Task: estimate the r2SCAN+rVV10 result for the (100) surface of In3AlTi2Se10 (Cm).
Answer: surface energy 0.35 J/m²

Q: What does r2SCAN give for the (100) facet of Mg4P6N12S (I-43m, no. 217) (remark: may be polar)?
A: The surface energy is 2.30 J/m².

Q: What does r2SCAN give for the (011) facet of K5O (Pmmn, no. 59) (remark: perhaps lowered by a distortion)?
A: The surface energy is 0.12 J/m².

Task: estimate the r2SCAN+rVV10 result for the (101) facet of In4Ga3Al (I4/mmm, no. 139).
Answer: surface energy 0.54 J/m²